First-principles data

Within r²SCAN+rVV10, (3-aminopropyl)triethoxysilane adsorbed on methyl-functionalized amorphous SiO2 (model of SiOCH) with 2.8 Si-CH3/nm² and 1.4 OH/nm² (1.45 nm² cell) (remark: one patch of a glass that a learned potential made; the slab may have a lower form) is found to have a d(N_ads–Si_surf), shortest of 1.96 Å, a d(O_ads–H_surf), shortest of 1.75 Å, a d(H_ads–O_surf), shortest of 2.03 Å and a Bader charge of the adsorbate of 0.09 e.